First-principles data

[DFT (r2SCAN)] WNbTe₄ (tungsten niobium telluride), neutral Nb antisite on the Te site (Nb_{Te}) (next to 2 Nb and 1 W) in a sheet, 36-atom supercell, referenced to the pure elements: ΔEf = 2.35 eV
[revPBE+D3(BJ)] rock-salt SrS (Fm-3m): computed lowest direct bandgap = 2.982 eV; vs measured: smallest direct gap 4.83 eV (NaCl type, single crystal, 2 K, direct gap at X point)
[DFT-PBE] CoNiSi₄ (cobalt nickel silicide) (P4/mmm): density = 4.898 g/cm³, mean NN distance = 2.322 Å, mean separation ⟨d⟩ between nickel and its 8 closest neighbors = 2.344 Å, mean separation ⟨d⟩ between cobalt and its 8 closest neighbors = 2.317 Å
[PBE0@PBE] ordered Si₀.₅Ge₀.₅ (Ama2): computed lowest direct bandgap = 1.662 eV
[DFT (LDA)] PbSnO₂ (lead tin oxide) (P4mm), two-dimensional structure, 1 layer thick (remark: doubtful): valence band maximum below the vacuum level = 4.77 eV
[DFT-PBEsol] delafossite CuInO2 (R-3m), neutral O vacancy, 28-atom cell: maximum host-atom displacement = 0.407 Å
[DFT (LDA)] iron(II) oxide (P4₂/mmc) (remark: not the ground state): computed bandgap energy = 0.00 eV
[PET-MAD-S 1.6+D3(BJ) (machine-learned potential)] Y3InGa3AlN8 (Pm): bulk modulus B0 = 144 GPa
[DFT-PBE] Ba₂ScTaO₆ (barium scandium tantalum oxide) (Amm2), neutral Cu in an interstitial position (Cuᵢ), simulation box of 30 atoms (remark: doubtful): total magnetization of the cell = 0.110 Bohr magnetons, max. atomic spin moment ms = 0.026 Bohr magnetons
[DFT-PBEsol] PtIn2 (Fm-3m), (111) surface, 11.2 Å film: E_vac − EF = 3.92 eV
[rVV10] Bi₃SbS₂Te₄ (Cm): computed lowest direct bandgap = 0.310 eV
[DFT-PBEsol] ordered CdS₀.₈Se₀.₂(112̄0) (R3m), 6.2 Å thick film: valence band maximum below the vacuum level = 5.82 eV